[rev-vdW-DF2] an adlayer of Cp on Al/Cu-terminated θ-CuAl2(101), 1.41 nm² cell (remark: not checked against measurements; the surface itself rearranges): average formation energy per adsorbate at a coverage of 5.0 nm⁻², relative to gas-phase CH4 and H2 = 5.86 eV
[RPBE ΔSCF on r2SCAN+rVV10 geometries] bare (111)-oriented aluminum surface, Si atom (in SiH3; bonded to 3 H, and to Al of the surface) of the adsorbed product of the step SiH3(NiPr2) → SiH3* + NiPr2*, at a coverage of 0.91/nm² (remark: its lab check passed, but had no case like this; the product may have lower forms): Si 2p3/2 binding energy (referenced to the Fermi level, calibrated to one measured line) = 99.44 eV
[HISS] an O vacancy with added NH near the interface of SiO2 on the polar faces of 4H-SiC (model 3), 0.8 Å into the amorphous SiO2 from interface 1, the Si face, (0001), of 4H-SiC against SiO2 (remark: one site in one model; the passivant doesn't stay bonded at the defect; includes a wider rearrangement of the stack; its rebonding leaves an atom further out short of a bond; not checked against measurements): dissociation energy into the defect plus a free NH radical (positive if bound), charge +2 conserved = 5.23 eV
[RPBE on r2SCAN+rVV10 geometries] one Cd atom on defect-free freestanding single-layer 1T-TiS2 (remark: not checked against measurements): cross-layer diffusion barrier starting at the landing site = 3.13 eV
[optB88-vdW//rev-vdW-DF2] Rh(EtCp)(cod) adsorbed on Rh(211) precovered with 1.1 (EtCp) per nm², 1.78 nm² cell, cod: 1,5-cyclooctadiene (remark: the same calculation in rev-vdW-DF2 missed its lab check on clean surfaces; an adsorbate's ring lies on the surface, and has nearly left its metal): E_ad (negative = bound) = -2.81 eV
[HSE06+D3(BJ)//r2SCAN+rVV10] Fe_4/SiO2(101) (α-cristobalite, 2.4 OSiMe3 nm⁻², 2.4 OH nm⁻²), lowest total energy among the structures sampled, no cluster-surface reaction (remark: the same calculation in r2SCAN+rVV10 missed its lab check; may include a change of the surface itself; an atom lies within the surface; rests on an intact structure that is metastable against reacting with the surface): cluster binding energy per atom vs. separated adatoms on the surface (positive = bound) = 0.88 eV, binding energy per atom relative to free atoms (positive = bound) = 1.42 eV, ΔE of fission into supported clusters of size 2 and 2 = 2.46 eV
[r2SCAN molecular dynamics] reconstructed bare m-HfO2 (001), with O swapped for 2 F at 8.5 nm⁻², recoil ejection of HfF5 from the surface, 9.425 eV recoil along the outward surface normal applied to HfF5 as a unit, bridging ligands included, 1 Hf-O, 1 Hf-F and 5 F-Hf surface bonds, Hf 1.57 Å beneath the topmost atom, 1.06 nm² supercell, T = 0 K, single MD trajectory, fragment taken as the kicked atoms with any ligands carried along, less any that detached (remark: may be off, as the trajectory didn't conserve energy well): sphere-projected magnetic moment of the leaving fragment at 328.64 fs = 0.00 μB, sphere-projected magnetic moment of the leaving fragment at 367.64 fs = 0.00 μB
[r2SCAN on r2SCAN+rVV10 geometries] bare NiAl(110), O atom (bonded to W, and to Al of the surface) of intact adsorbed WOCl4, coverage 1.08 per nm² (remark: partly dissociated, with a bond stretched by over 18%): Bader effective charge of oxygen in the ground state = -1.11 e, Bader atomic charge q(O) in the core-hole final state, hole charge counted = -0.77 e, screening electrons gained by the adsorbate with the core hole (Bader count, which overstates charge transfer) = 0.86
[r2SCAN+rVV10] AlN(10-10), with one NH2 on each top Al and one H on each top N, after replacing 1.1 NH2 per nm² by Br, 0.93 nm² cell: mean net atomic charge (Bader) of added Br with 1 Al neighbours = -0.80 e, mean Br-Al bond length for added bromine bonded to 1 Al = 2.353 angstrom
[binary-encounter-Bethe (BEB) theory on Hartree-Fock orbitals with an ωB97M-V threshold] gaseous CoCl2, name: cobalt dichloride (remark: not checked against measurements): Maxwellian-averaged ionization rate coefficient at an electron temperature of 2 eV = 1.3e-16 m³/s, Maxwellian-averaged ionization rate coefficient at an electron temperature of 3 eV = 1.4e-15 m³/s
[RPBE//r2SCAN+rVV10] LaCl3(10-10), reaction La* + 3 Cl* + DME(g) → La vacancy + LaCl3(DME)(g) (DME = 1,2-dimethoxyethane) at a top La atom (originally bonded to 8 Cl), 1.96 nm² cell (remark: not checked against measurements): overall reaction energy per atom removed = 1.08 eV
[RPBE ΔSCF on r2SCAN+rVV10 geometries] bare (0001)-oriented ruthenium surface, N atom (bonded to 2 C and W, and to Ru of the surface) of intact adsorbed W(NtBu)2(NMe2)2, at a coverage of 0.63/nm² (remark: its lab check passed, but had no case like this; partly dissociated, with a bond stretched by over 18%; at best metastable, as a reacted form is lower): N 1s binding energy (referenced to the Fermi level, calibrated to one measured line) = 398.09 eV
[HSE06] V_O + 2 H near the amorphous SiO2/amorphous InGaZnO4 interface, model 2, in the amorphous InGaZnO4, 3.2 Å away from interface 1 (remark: one site in one model; the defect moves or rebonds away from this site; a lower state of another sort isn't counted; an unsure charge correction; a lower structure may be missing; the passivant doesn't stay bonded at the defect; its depth differs with its charge; not checked against measurements): E_B (positive = exothermic binding) from 2 atomic H, same charge +2 on both sides of the reaction = 4.94 eV
[r2SCAN+rVV10] single Zr adatom on 1L-WS2 (remark: the adatom is metastable, as it's lower once it enters or rearranges the surface): shortest interatomic distance to S at the equilibrium adsorption site (lowest in energy) = 2.48 angstrom, adatom height at the lowest-energy site, relative to the outermost atom of the clean surface = 1.69 angstrom, q_Bader at the most stable adsorption site = 1.06 e, absolute value of the Hirshfeld-projected spin moment on the adatom, most stable site = 2.14 μB
[r²SCAN] VN (P-6m2), vacancy-assisted Rh migration, on the N sublattice, in a pair with one N vacancy (remark: not checked against measurements; an upper bound; activation energies built on it missed their lab check): migration barrier within the (001) plane = 3.90 eV, upper bound on the 3D migration barrier = 3.98 eV
[r2SCAN ΔSCF on r2SCAN+rVV10 geometries] hydroxylated α-Al2O3(0001) surface with 15.3 bridging OH groups per nm², C atom (in C4FeO4; bonded to O and Fe; C-O 1.15 Å, C-Fe 1.75 Å; one of 2 alike) of the adsorbed product of the step Fe(CO)5 → Fe(CO)4* + CO, at a coverage of 0.73/nm² (remark: not checked against measurements; the product may have lower forms; less sure, as electrons probably drifted into a level that the hole pulls down): core-level C 1s binding-energy shift (relative to C bonded to O and Fe in gaseous Fe(CO)5, a mean over 5 such atoms) = -2.67 eV, final-state (screening) part of the C 1s shift (relative to C bonded to O and Fe in gaseous Fe(CO)5, a mean over 5 such atoms) = -1.00 eV
[HSE06] unsaturated bond on a Si atom bonded to three O atoms, close to the interface of SiO2 on Si0.75Ge0.25(110) strained to match Si, 4.3 Å into the amorphous SiO2 from interface 2, total charge 0, reaction: Si-H + HCl → Si-Cl + H2 (remark: one path at one site in one model; an end point may not be fully relaxed; the reactants have a lower arrangement; not checked against measurements): ΔE_IS relative to a lone neutral passivated DB and HCl gas = 1.28 eV
[RPBE on r2SCAN+rVV10 geometries] a shorted capacitor of polar (Pca21) Hf0.5Zr0.5O2 (001) between Ti-ended TiN(111) electrodes, 8 cation planes thick, ordered alloy, rock-salt TiN strained to fit the film, abrupt single-domain model, polarization counted from cubic fluorite, with 1/2 F added for each outermost cation at its top interface, at the top electrode (remark: the same calculation in r2SCAN+rVV10 missed its lab check; sensitive to spin; includes any change in the interface's bonding): change in electron Schottky barrier height on polarization reversal (P away from minus toward the electrode) = -0.12 eV
[transition-state theory on PBEsol with r2SCAN+rVV10's prefactor] isolated S adatom on a 1T-HfS2 monolayer (remark: the same calculation in r2SCAN+rVV10 missed its lab check on barriers): hopping rate per path in the easiest direction at 25 °C = 14000 s⁻¹, hopping rate per path in the easiest direction at 100 °C = 840000 s⁻¹, hopping rate per path in the easiest direction at 250 °C = 9.2e+07 s⁻¹, hopping rate per path in the easiest direction at 400 °C = 1.3e+09 s⁻¹
[RPBE at r2SCAN's lattice] hexagonal La2O3 (P-3m1), H–H complex (H_i–H_i), charge 0, C2h symmetry, local vibrational mode: the 3rd highest of 4, mainly a rattling of the whole H2 molecule: harmonic wavenumber = 708 cm-1
[HSE06] Al4Sb3As (P-43m), interstitial Cu atom, atomically ordered alloy (remark: a lower state may be missing; this method missed its lab check on levels): ZPL position for hole capture by a center of charge 0 = 1.26 eV, lattice relaxation energy for hole capture by the 0 charge state = 0.11 eV, average phonon energy ⟨ħω⟩ for hole trapping at a defect of charge 0 = 22 meV, classical energy barrier for hole capture by multiphonon emission at charge 0 = 3.08 eV, luminescence band maximum for radiative capture of a hole by the defect with charge 0 = 1.15 eV, emission bandwidth at 300 K for hole capture by a center of charge 0 = 0.18 eV
[transition-state theory on r2SCAN+rVV10] one Ne atom on free-standing pristine monolayer 1H-MoTe2 (remark: not checked against measurements; rough, by a factor of ten or more; no tunnelling): per-pore rate of crossing the membrane barrier as log₁₀(r/s⁻¹), from the free gas at 25 °C and 1 bar = -87.0, decadic logarithm of the pre-exponential factor for sheet penetration (s⁻¹ per opening, free-gas reference at 1 bar, 25 °C) = 5.7, per-pore rate of crossing the membrane barrier as log₁₀(r/s⁻¹), from the free gas at 400 °C and 1 bar = -35.1, decadic logarithm of the pre-exponential factor for sheet penetration (s⁻¹ per opening, free-gas reference at 1 bar, 400 °C) = 5.9
[HSE06 on r2SCAN geometries] amorphous In-Ga oxide (In:Ga = 3:1), O atom (bonded to 2 In and 1 Ga; 3.27 Å from the defect) at interstitial H (charge -1; as a hydroxyl; nearest metals Ga at 2.3 Å, In at 2.7 Å, In at 2.8 Å, In at 2.9 Å and In at 3.1 Å) (remark: such values missed their lab check; a learned potential made the glass; metals trap two of the electrons, and in HSE06 such forms are almost never as stable as charge +1; includes a lasting rearrangement of the glass): ¹⁷O quadrupolar coupling constant C_Q = 6.35 MHz
[PBEsol at r2SCAN's lattice] ZnTe (F-43m), H–vacancy complex (H_i–Va_Te), charge +1, C2v symmetry, local vibrational mode: the highest of 4 found about its light atoms, an asymmetric Zn-H-Zn stretch (remark: rough, as the stretch pulls hard on its neighbours): harmonic vibrational frequency (64-site supercell, single k-point) = 1076 cm-1
[DD-RSH-CAM] ZrSiO4 (I4_1/amd), Cd substitutional on Si: (+1/−2) charge transition level above the VBM = 2.95 eV, (+1/−2) charge transition level below the CBM = 5.05 eV
[DD-PBE0 on HSE06 geometries] zinc-blende GaAs (F-43m), Be on Ga's site next to a vacancy of As, charge +1, spin 1/2, about Cs symmetry, nucleus: As with 4 Ga at 2.45 to 2.46 Å, 6.19 Å from the atom with the most spin (remark: this charge is never the stable one; the isotropic part lacks core polarization): Fermi contact hyperfine constant of ⁷⁵As = 28.2 MHz, b(⁷⁵As) (anisotropic hf term, A∥ = a + 2b) = 4.45 MHz
[harmonic transition-state theory on RPBE//rev-vdW-DF2] the reaction Al(N(CH3)2)I* → AlI* + N(CH3)2* on Al-terminated D023-ZrAl3(110): log10 of the forward rate constant in s⁻¹ at 200 °C = 5.2, log10 of the forward rate constant in s⁻¹ at 300 °C = 6.6, log10 of the forward rate constant in s⁻¹ at 400 °C = 7.7, base-10 logarithm of the per-site reverse rate constant in s⁻¹ at 300 °C and unit coverages = 7.0
[LDA] HfSSe(Se-Hf-S)/ZrS2 on sliding AbC AbC → AbC BcA, HfSSe on top and its atoms listed from the bottom, bottom-up stacking notation, uppercase anions, strained into a commensurate 1×1 cell (remark: not checked against measurements): cell parameter a = 3.613 angstrom, change in electrostatic potential difference across the slab (vacuum above minus vacuum below) = 21.5 mV, switchable vertical polarization in 2D (half the absolute difference in areal dipole density between the two states) = 0.095 pC/m, E_b for sliding from AbC AbC stacking = 44.03 meV per unit cell, sliding energy barrier per unit area, starting from AbC AbC stacking = 3.896 meV/Å², interlayer slip barrier from AbC BcA stacking = 0.87 meV per unit cell
[RPBE on r2SCAN+rVV10 geometries] one Fe atom on free-standing graphene with a four-atom vacancy (one C plus its three nearest neighbours removed) whose 6 rim atoms each carry one H (remark: not checked against measurements; leaving the opening costs more): cross-layer diffusion barrier starting at the landing site = 0.65 eV
[ωB97X-D3(BJ)] protonolysis reaction ScCl3 + CH3C(O)OH → Sc(CH3C(O)O)Cl2 + HCl in the gas phase: entropy of the singlet transition state relative to the separated reactants at 298 K and 1 bar = -166.3 J/(mol K), ZPE(TS) − ΣZPE(isolated reactants) for the singlet path = -10.1 kJ mol⁻¹
[RPBE//rev-vdW-DF2] reaction MoCp2Cl2(g) + 4 Zn(C2H5)2(g) → Mo(s) + 2 Zn(C2H5)Cl(g) + 2 Zn(g) + 2 CpH(g) + 6 C2H4(g) + 2 H2(g) (remark: this method missed its lab check, putting depositions too far uphill): reaction energy from total electronic energies = 3.66 eV, ΔG_rxn (200 °C, each gas at 1 bar) = -3.01 eV, ΔG_rxn (300 °C, each gas at 1 bar) = -4.24 eV, ΔG_rxn (400 °C, each gas at 1 bar) = -5.45 eV
[transition-state theory on r2SCAN+rVV10] amorphous HfSiO4, reaction Si-O + NH3 → Si-NH2 + H-O of one molecule with one Si-O bond, at one 1.59 Å bond picked as typical, with the attacked Si bonded to 4 O, and the leaving O to 1 Si and 1 Hf at an angle of 157° to the bond (remark: not checked against measurements; a learned potential made the glass; other bonds change too; the search is unsure in glasses with a metal; includes the molecule's move from another atom, where it may react more easily; the attacked bond doesn't fully break; a higher saddle may lie on the way; no tunnelling or back reaction): log10 of the rate constant in s⁻¹ from the pre-reaction complex at 400 °C = -10.9, log10 of the rate constant in s⁻¹ from the pre-reaction complex at 900 °C = -0.8